Relaxed structures from a DFT study of Ag on Zn's site next to Al on Zn's site in ZnS (F-43m)

They can include metastable forms, forms that only their symmetry keeps from distorting, and reference structures, such as a clean host or a free molecule. Many lattices were held, and may come from another functional. Learned potentials proposed many of the starting structures, and made any amorphous part.

A supercell with the defect (1 Ag, 1 Al, 108 S and 106 Zn atoms), relaxed in r2SCAN:
216
Lattice="0 16.1704 0 -16.1704 0 0 0 0 16.1704" pbc="T T T"
Zn -10.778 0 0.022
Zn -5.395 0 -0.001
Zn 0.001 -0.001 -0.001
Zn -13.484 2.707 0.012
Zn -8.086 2.692 0.005
Zn -2.697 2.698 0.002
Zn -5.388 5.391 0.001
Zn -0.003 5.393 0.003
Zn -13.476 8.085 0.002
Zn -8.085 8.084 0.001
Zn -2.695 8.085 0.001
Zn -10.783 10.782 -0.002
Zn -5.386 10.778 0.002
Zn -0.001 10.778 0.001
Zn -13.475 13.473 0.006
Zn -8.076 13.469 0.013
Zn -2.695 13.472 0.002
S -4.043 1.349 1.342
S -14.831 1.35 1.339
S -12.129 4.047 1.344
S -6.737 4.043 1.342
S -1.347 4.045 1.347
S -14.823 6.739 1.346
S -9.437 6.741 1.337
S -4.041 6.738 1.347
S -12.129 9.435 1.344
S -6.735 9.425 1.34
S -1.346 9.432 1.346
S -14.821 12.126 1.345
S -9.436 12.125 1.344
S -4.039 12.124 1.344
S -12.131 14.819 1.347
S -6.737 14.824 1.349
S -1.338 14.82 1.338
S -9.431 1.348 1.353
Zn -8.081 -0.001 2.713
Zn -2.683 0.002 2.683
Zn -10.781 2.702 2.699
Zn -5.394 2.691 2.7
Zn -0.002 2.698 2.697
Zn -13.476 5.393 2.696
Zn -8.083 5.403 2.683
Zn -2.697 5.39 2.697
Zn -10.781 8.085 2.696
Zn -5.388 8.084 2.696
Zn -0.001 8.085 2.695
Zn -13.474 10.779 2.696
Zn -8.086 10.764 2.682
Zn -2.695 10.778 2.695
Zn -10.774 13.477 2.7
Zn -5.386 13.472 2.7
Zn -0.002 13.472 2.695
Zn -13.493 16.168 2.681
S -6.733 1.349 4.045
S -1.342 1.349 4.043
S -12.156 1.352 4.011
S -14.824 4.045 4.041
S -4.041 4.043 4.041
S -9.435 4.068 4.019
S -12.129 6.738 4.042
S -6.736 6.74 4.041
S -1.347 6.738 4.041
S -14.822 9.432 4.04
S -9.436 9.433 4.044
S -4.04 9.43 4.039
S -12.127 12.126 4.042
S -6.736 12.101 4.016
S -1.344 12.124 4.039
S -14.826 14.822 4.041
S -9.435 14.818 4.042
S -4.018 14.821 4.018
Zn -16.169 0.001 5.395
Zn -10.785 0.026 5.361
Zn -13.47 2.697 5.382
Zn -8.101 2.703 5.376
Zn -2.7 2.691 5.393
Zn -10.782 5.384 5.389
Zn -5.394 5.386 5.393
Zn -0.001 5.391 5.388
Zn -13.474 8.085 5.387
Zn -8.084 8.086 5.391
Zn -2.696 8.084 5.387
Zn -10.773 10.79 5.399
Zn -5.387 10.783 5.387
Zn -0.002 10.778 5.386
Zn -13.478 13.472 5.383
Zn -8.058 13.471 5.376
Zn -2.7 13.472 5.386
Zn -5.384 16.146 5.386
S -9.52 1.428 6.644
S -14.809 1.348 6.749
S -4.045 1.35 6.733
S -6.734 4.038 6.734
S -1.343 4.043 6.737
S -12.154 4.059 6.746
S -14.828 6.743 6.735
S -9.433 6.735 6.737
S -4.041 6.74 6.736
S -12.127 9.432 6.735
S -6.74 9.438 6.739
S -1.34 9.425 6.734
S -14.825 12.127 6.735
S -9.435 12.146 6.746
S -4.016 12.102 6.736
S -6.657 14.736 6.658
S -12.124 14.824 6.724
S -1.349 14.825 6.737
Zn -10.753 2.722 8.044
Zn -2.714 0 8.08
Zn -5.377 2.703 8.102
Zn -0.006 2.692 8.085
Zn -13.488 5.408 8.087
Zn -8.076 5.383 8.075
Zn -2.684 5.403 8.083
Zn -10.776 8.086 8.081
Zn -5.391 8.086 8.084
Zn -0.001 8.084 8.085
Zn -13.494 10.76 8.075
Zn -8.085 10.794 8.085
Zn -2.683 10.764 8.086
Zn -10.818 13.457 8.084
Zn -5.376 13.47 8.059
Zn -0.013 13.469 8.075
Zn -13.48 16.137 8.066
Ag -8.093 16.168 8.086
S -1.353 1.348 9.431
S -14.812 4.031 9.435
S -9.437 4.047 9.437
S -4.019 4.067 9.435
S -12.13 6.744 9.433
S -6.738 6.734 9.433
S -1.338 6.741 9.437
S -14.829 9.428 9.437
S -9.431 9.433 9.43
S -4.044 9.433 9.436
S -12.149 12.099 9.435
S -6.746 12.144 9.435
S -1.344 12.125 9.436
S -14.829 14.824 9.434
S -4.042 14.818 9.435
S -12.092 1.311 9.471
S -6.646 1.425 9.518
S -9.561 14.759 9.563
Zn -5.362 0.026 10.785
Zn -0.022 0 10.777
Zn -13.488 2.705 10.809
Zn -8.043 2.719 10.751
Zn -2.7 2.701 10.781
Zn -16.167 5.387 10.781
Zn -10.774 5.406 10.773
Zn -5.39 5.383 10.782
Zn -13.478 8.086 10.782
Zn -8.081 8.085 10.776
Zn -2.696 8.085 10.781
Zn -16.169 10.782 10.782
Zn -10.782 10.764 10.78
Zn -5.398 10.789 10.773
Zn -13.491 13.455 10.75
Zn -8.082 13.454 10.82
Zn -2.701 13.476 10.774
Al -10.794 16.146 10.793
S -14.834 1.348 12.128
S -9.472 1.31 12.091
S -12.127 4.05 12.125
S -1.344 4.047 12.129
S -14.823 6.737 12.128
S -9.434 6.744 12.13
S -4.042 6.738 12.129
S -12.131 9.429 12.131
S -6.735 9.432 12.127
S -1.345 9.434 12.128
S -14.814 12.136 12.131
S -9.436 12.098 12.149
S -4.042 12.126 12.127
S -6.724 14.823 12.126
S -1.348 14.819 12.13
S -12.127 14.857 12.126
S -4.012 1.351 12.156
S -6.747 4.058 12.154
Zn -13.504 0.033 13.504
Zn -10.81 2.705 13.486
Zn -5.383 2.697 13.47
Zn -0.012 2.706 13.483
Zn -13.482 5.398 13.481
Zn -8.088 5.408 13.488
Zn -2.696 5.392 13.475
Zn -10.782 8.085 13.478
Zn -5.387 8.085 13.474
Zn -0.002 8.085 13.475
Zn -13.475 10.774 13.476
Zn -8.076 10.76 13.494
Zn -2.696 10.779 13.474
Zn -10.751 13.455 13.49
Zn -5.383 13.471 13.479
Zn -0.006 13.473 13.475
Zn -8.066 16.137 13.482
Zn -2.682 16.168 13.493
S -12.129 1.348 14.834
S -6.749 1.348 14.809
S -1.34 1.35 14.83
S -14.823 4.045 14.822
S -9.436 4.03 14.811
S -4.041 4.045 14.824
S -12.128 6.737 14.822
S -6.736 6.743 14.827
S -1.347 6.739 14.822
S -14.822 9.433 14.822
S -9.438 9.428 14.829
S -4.04 9.432 14.822
S -12.131 12.136 14.814
S -6.735 12.126 14.825
S -1.346 12.126 14.821
S -14.819 14.819 14.818
S -9.435 14.824 14.828
S -4.041 14.822 14.827
Zn -10.781 5.386 16.166

The perfect crystal (ZnS), relaxed in r2SCAN with the lattice held:
{"group": "F-43m", "cell": {"a": 5.39}, "sites": [["S", "4d", 0.25, 0.25, 0.75], ["Zn", "4a", 0, 0, 0]]}

A supercell with the defect (1 Ag, 108 S and 107 Zn atoms, charge -1), relaxed in r2SCAN:
216
Lattice="0 16.1704 0 -16.1704 0 0 0 0 16.1704" pbc="T T T"
Zn -10.796 0.001 -0.001
Zn -5.374 0 0
Zn -13.469 2.702 0.021
Zn -8.085 2.693 0
Zn -10.768 5.402 -0.002
Zn -5.402 5.402 0.002
Zn -0.001 5.373 0.001
Zn -13.478 8.085 0
Zn -8.085 8.085 0
Zn -2.692 8.085 0
Zn -10.769 10.769 0.002
Zn 0 10.796 0
Zn -8.085 13.478 0
Zn -2.703 13.468 0.02
Ag 0.001 16.164 0.006
S -9.435 1.348 1.347
S -6.741 4.045 1.35
S -12.101 4.07 1.35
S -14.823 6.735 1.347
S -12.126 9.43 1.35
S -1.347 9.435 1.347
S -9.429 12.126 1.35
S -6.735 14.823 1.347
S -14.733 1.437 1.437
S -4.041 1.352 1.35
S -1.352 4.04 1.351
S -9.426 6.745 1.351
S -4.045 6.741 1.35
S -6.745 9.426 1.351
S -14.819 12.13 1.351
S -4.07 12.101 1.35
S -1.439 14.732 1.438
S -12.129 14.82 1.351
Zn -13.468 0.021 2.701
Zn -8.085 0 2.692
Zn -16.15 2.701 2.702
Zn -10.784 2.697 2.697
Zn -5.386 2.691 2.691
Zn -13.474 5.386 2.696
Zn -8.085 5.39 2.697
Zn -2.69 5.385 2.69
Zn -10.781 8.085 2.697
Zn -5.39 8.085 2.697
Zn 0 8.085 2.692
Zn -13.48 10.785 2.691
Zn -8.085 10.781 2.697
Zn -2.697 10.784 2.697
Zn -10.785 13.48 2.691
Zn -5.386 13.474 2.697
Zn -0.021 13.468 2.703
Zn -2.704 16.15 2.701
S -6.741 1.35 4.045
S -1.352 1.351 4.04
S -9.43 4.046 4.046
S -4.044 4.044 4.044
S -12.124 6.741 4.046
S -6.738 6.738 4.045
S -1.35 6.741 4.044
S -14.82 9.43 4.045
S -9.432 9.433 4.045
S -4.046 9.43 4.046
S -12.127 12.127 4.044
S -6.74 12.125 4.046
S -14.819 14.82 4.04
S -9.429 14.821 4.044
S -12.101 1.351 4.069
S -14.82 4.07 4.069
S -1.351 12.101 4.07
S -4.07 14.82 4.07
Zn -10.769 -0.001 5.402
Zn -5.402 0.002 5.402
Zn 0 0 5.373
Zn -13.474 2.697 5.386
Zn -8.085 2.697 5.39
Zn -2.69 2.691 5.385
Zn -10.78 5.39 5.39
Zn -5.389 5.389 5.389
Zn -0.002 5.402 5.402
Zn -13.473 8.085 5.39
Zn -8.085 8.085 5.39
Zn -2.697 8.085 5.39
Zn -10.782 10.782 5.389
Zn -5.39 10.781 5.39
Zn 0.002 10.768 5.402
Zn -13.48 13.48 5.385
Zn -8.085 13.474 5.39
Zn -2.697 13.474 5.386
S -14.823 1.347 6.735
S -9.426 1.352 6.745
S -4.045 1.35 6.741
S -12.125 4.046 6.74
S -6.738 4.045 6.738
S -1.35 4.045 6.741
S -14.819 6.745 6.744
S -9.432 6.739 6.738
S -4.045 6.738 6.738
S -12.125 9.433 6.738
S -6.738 9.432 6.738
S -1.351 9.426 6.745
S -14.82 12.126 6.741
S -9.432 12.126 6.738
S -4.046 12.125 6.74
S -12.126 14.821 6.741
S -6.745 14.819 6.744
S -1.347 14.824 6.735
Zn -13.478 0 8.085
Zn -8.085 0 8.085
Zn -2.692 0 8.085
Zn -10.781 2.697 8.085
Zn -5.389 2.697 8.085
Zn 0 2.692 8.085
Zn -13.473 5.39 8.085
Zn -8.085 5.391 8.085
Zn -2.697 5.39 8.085
Zn -10.78 8.085 8.085
Zn -5.39 8.085 8.085
Zn 0 8.085 8.085
Zn -13.474 10.781 8.085
Zn -8.085 10.78 8.085
Zn -2.697 10.781 8.085
Zn -10.781 13.474 8.085
Zn -5.39 13.474 8.085
Zn 0 13.478 8.085
S -1.347 1.347 9.435
S -12.126 1.35 9.429
S -6.744 1.352 9.426
S -14.82 4.045 9.429
S -9.432 4.046 9.432
S -4.046 4.046 9.43
S -12.125 6.738 9.432
S -6.738 6.739 9.432
S -1.351 6.745 9.426
S -14.819 9.426 9.426
S -9.432 9.432 9.432
S -4.045 9.433 9.432
S -12.124 12.125 9.43
S -6.738 12.126 9.432
S -1.35 12.126 9.43
S -14.823 14.823 9.435
S -9.425 14.819 9.425
S -4.044 14.821 9.429
Zn -10.768 0.002 10.768
Zn -5.402 -0.002 10.769
Zn 0 0 10.796
Zn -13.48 2.691 10.785
Zn -8.085 2.697 10.781
Zn -2.697 2.696 10.784
Zn -16.169 5.402 10.769
Zn -10.782 5.389 10.782
Zn -5.39 5.39 10.78
Zn -13.473 8.085 10.781
Zn -8.085 8.085 10.78
Zn -2.697 8.085 10.781
Zn -10.78 10.78 10.78
Zn -5.389 10.782 10.782
Zn -0.002 10.769 10.768
Zn -13.474 13.474 10.785
Zn -8.085 13.473 10.781
Zn -2.69 13.481 10.785
S -14.819 1.351 12.129
S -9.43 1.35 12.126
S -4.069 1.35 12.101
S -12.126 4.044 12.126
S -6.74 4.046 12.124
S -1.35 4.069 12.101
S -14.82 6.741 12.126
S -9.432 6.738 12.125
S -4.046 6.741 12.124
S -12.124 9.43 12.124
S -6.738 9.433 12.125
S -1.35 9.43 12.126
S -14.82 12.101 12.101
S -9.43 12.125 12.124
S -4.044 12.127 12.126
S -12.101 14.82 12.101
S -6.741 14.821 12.126
S -1.351 14.819 12.129
Zn -8.085 0 13.478
Zn -2.7 0.022 13.47
Zn -10.785 2.691 13.48
Zn -5.386 2.696 13.473
Zn -0.021 2.701 13.468
Zn -13.48 5.385 13.48
Zn -8.085 5.39 13.473
Zn -2.697 5.386 13.474
Zn -10.781 8.085 13.473
Zn -5.39 8.085 13.473
Zn 0 8.085 13.478
Zn -13.474 10.784 13.474
Zn -8.085 10.781 13.473
Zn -2.691 10.784 13.479
Zn -16.149 13.468 13.469
Zn -10.785 13.474 13.474
Zn -5.385 13.48 13.48
Zn -13.468 16.15 13.469
S -1.434 1.435 14.735
S -14.733 14.733 14.733
S -6.735 1.347 14.823
S -12.129 1.352 14.819
S -14.819 4.041 14.819
S -9.43 4.045 14.82
S -4.07 4.07 14.82
S -12.126 6.741 14.82
S -6.745 6.745 14.819
S -1.347 6.735 14.823
S -14.823 9.435 14.823
S -9.426 9.426 14.819
S -4.044 9.429 14.82
S -12.101 12.101 14.82
S -6.741 12.126 14.82
S -1.351 12.129 14.819
S -9.435 14.823 14.823
S -4.041 14.819 14.819
Zn -2.702 2.701 16.147
Zn -13.469 13.469 16.15
Zn -5.402 10.768 16.169

A supercell with the defect (1 Al, 108 S and 107 Zn atoms, charge +1), relaxed in r2SCAN:
216
Lattice="0 16.1704 0 -16.1704 0 0 0 0 16.1704" pbc="T T T"
Zn -10.758 0 -0.001
Zn -5.413 0 0
Al -0.002 -0.001 0
Zn -8.086 2.7 0
Zn -2.714 2.714 0.031
Zn -10.782 5.388 0.001
Zn -5.389 5.389 0
Zn -0.002 5.412 0.002
Zn -13.471 8.085 0
Zn -8.085 8.085 0
Zn -2.7 8.085 0
Zn -10.781 10.781 0
Zn -5.389 10.782 0.001
Zn 0 10.757 0.001
Zn -13.455 13.455 0.034
Zn -8.085 13.471 0
S -14.858 1.311 1.313
S -9.43 1.349 1.349
S -4.051 1.346 1.344
S -12.14 4.031 1.348
S -6.737 4.044 1.346
S -1.346 4.049 1.346
S -14.822 6.741 1.349
S -9.435 6.735 1.347
S -4.043 6.737 1.346
S -12.127 9.433 1.346
S -6.735 9.435 1.347
S -1.349 9.429 1.349
S -14.825 12.119 1.346
S -9.433 12.127 1.346
S -4.031 12.139 1.348
S -12.119 14.824 1.346
S -6.741 14.822 1.349
S -1.313 14.857 1.313
Zn -8.085 0 2.7
Zn -2.716 0.034 2.713
Zn -10.774 2.696 2.695
Zn -5.402 2.705 2.704
Zn -0.033 2.714 2.715
Zn -13.475 5.396 2.695
Zn -8.086 5.392 2.696
Zn -2.704 5.402 2.704
Zn -10.778 8.085 2.696
Zn -5.393 8.085 2.696
Zn 0 8.085 2.7
Zn -13.466 10.768 2.705
Zn -8.085 10.778 2.696
Zn -2.695 10.774 2.696
Zn -16.137 13.455 2.716
Zn -10.768 13.465 2.705
Zn -5.396 13.475 2.696
Zn -13.454 16.137 2.715
S -12.138 1.349 4.032
S -6.737 1.346 4.043
S -1.346 1.346 4.05
S -14.822 4.032 4.031
S -9.434 4.042 4.041
S -4.042 4.043 4.042
S -12.129 6.736 4.041
S -6.738 6.738 4.042
S -1.346 6.737 4.043
S -14.824 9.433 4.044
S -9.433 9.433 4.042
S -4.041 9.434 4.042
S -12.128 12.128 4.043
S -6.736 12.129 4.041
S -1.348 12.139 4.032
S -9.433 14.824 4.044
S -4.031 14.823 4.031
S -14.824 14.825 4.051
Zn -10.781 0.001 5.39
Zn -5.389 0 5.389
Zn 0 0.001 5.412
Zn -13.475 2.696 5.397
Zn -8.086 2.696 5.392
Zn -2.704 2.704 5.402
Zn -10.779 5.391 5.392
Zn -5.393 5.393 5.393
Zn 0.001 5.389 5.389
Zn -13.474 8.085 5.393
Zn -8.085 8.085 5.392
Zn -2.696 8.086 5.392
Zn -10.777 10.777 5.393
Zn -5.391 10.779 5.392
Zn 0 10.782 5.389
Zn -13.466 13.466 5.403
Zn -8.085 13.474 5.392
Zn -2.695 13.476 5.397
S -14.822 1.349 6.741
S -9.435 1.347 6.736
S -4.043 1.346 6.737
S -12.129 4.042 6.736
S -6.738 4.042 6.737
S -1.346 4.044 6.737
S -14.823 6.736 6.735
S -9.433 6.738 6.737
S -4.042 6.738 6.737
S -12.128 9.433 6.738
S -6.737 9.433 6.737
S -1.347 9.435 6.735
S -14.824 12.127 6.737
S -9.433 12.129 6.738
S -4.041 12.129 6.736
S -12.127 14.825 6.737
S -6.735 14.824 6.735
S -1.348 14.822 6.741
Zn -13.471 0 8.085
Zn -8.085 0 8.085
Zn -2.7 0 8.085
Zn -10.778 2.696 8.085
Zn -5.393 2.696 8.085
Zn 0 2.7 8.085
Zn -13.474 5.393 8.085
Zn -8.085 5.391 8.085
Zn -2.696 5.392 8.085
Zn -10.779 8.085 8.086
Zn -5.391 8.085 8.085
Zn 0 8.085 8.085
Zn -13.474 10.778 8.086
Zn -8.085 10.779 8.085
Zn -2.696 10.778 8.085
Zn -10.778 13.474 8.086
Zn -5.393 13.474 8.084
Zn 0 13.471 8.085
S -12.127 1.346 9.433
S -6.735 1.347 9.435
S -1.349 1.349 9.429
S -14.824 4.044 9.433
S -9.433 4.043 9.433
S -4.042 4.042 9.434
S -12.128 6.738 9.433
S -6.737 6.738 9.433
S -1.347 6.736 9.435
S -14.824 9.435 9.435
S -9.433 9.433 9.433
S -4.042 9.433 9.432
S -12.129 12.129 9.434
S -6.738 12.129 9.432
S -1.346 12.128 9.433
S -14.822 14.822 9.429
S -9.435 14.824 9.435
S -4.043 14.824 9.433
Zn -10.782 -0.001 10.782
Zn -5.389 0.001 10.781
Zn -0.001 0 10.758
Zn -13.466 2.704 10.768
Zn -8.085 2.696 10.778
Zn -2.696 2.695 10.773
Zn -10.778 5.393 10.778
Zn -5.392 5.391 10.779
Zn -0.001 5.389 10.781
Zn -13.475 8.085 10.778
Zn -8.085 8.085 10.779
Zn -2.696 8.085 10.778
Zn -10.779 10.779 10.779
Zn -5.393 10.777 10.777
Zn 0.001 10.782 10.782
Zn -13.476 13.475 10.775
Zn -8.086 13.474 10.778
Zn -2.704 13.467 10.768
S -14.824 1.345 12.119
S -9.434 1.347 12.127
S -4.032 1.348 12.138
S -12.129 4.043 12.128
S -6.737 4.042 12.129
S -1.349 4.032 12.138
S -14.824 6.737 12.127
S -9.433 6.738 12.128
S -4.041 6.737 12.129
S -12.129 9.434 12.129
S -6.738 9.433 12.128
S -1.346 9.433 12.127
S -14.822 12.139 12.139
S -9.434 12.129 12.129
S -4.042 12.128 12.127
S -12.139 14.823 12.139
S -6.737 14.825 12.127
S -1.346 14.825 12.12
Zn -13.456 0.033 13.457
Zn -8.086 0 13.471
Zn -16.137 2.715 13.454
Zn -10.77 2.704 13.466
Zn -5.397 2.695 13.475
Zn -13.467 5.401 13.468
Zn -8.085 5.392 13.475
Zn -2.695 5.396 13.475
Zn -10.778 8.085 13.475
Zn -5.393 8.085 13.474
Zn 0 8.085 13.471
Zn -13.475 10.774 13.475
Zn -8.086 10.778 13.474
Zn -2.705 10.768 13.466
Zn -10.775 13.475 13.475
Zn -5.403 13.466 13.465
Zn -0.033 13.456 13.457
Zn -2.716 16.137 13.455
S -12.121 1.346 14.825
S -6.741 1.349 14.821
S -9.434 4.043 14.824
S -4.032 4.032 14.822
S -14.826 4.05 14.825
S -12.127 6.737 14.824
S -6.735 6.735 14.824
S -1.349 6.741 14.822
S -14.821 9.429 14.821
S -9.435 9.435 14.824
S -4.043 9.433 14.824
S -12.139 12.139 14.822
S -6.737 12.127 14.824
S -1.346 12.119 14.825
S -9.429 14.822 14.821
S -4.051 14.825 14.824
S -1.312 1.313 14.855
S -14.857 14.857 14.858
Zn -13.458 2.713 16.138
Zn -2.715 13.455 16.137
